BaLaZn<sub>2</sub>Si<sub>2</sub> (P-3m1), magnesium substitutional on zinc (Mg<sub>Zn</sub>), 1 out of 8; r²SCAN+SOC; D(E) averaged from about 0.4 eV below to about 0.4 eV above E<sub>F</sub> 0.482 states/eV per atom
LaY<sub>4</sub> (R-3m), neutral lanthanum vacancy defect (Vac<sub>La</sub>), 35 atoms per supercell; r2SCAN meta-GGA; D(E) averaged from about 0.4 eV below to about 0.4 eV above E<sub>F</sub> 1.574 states/eV per atom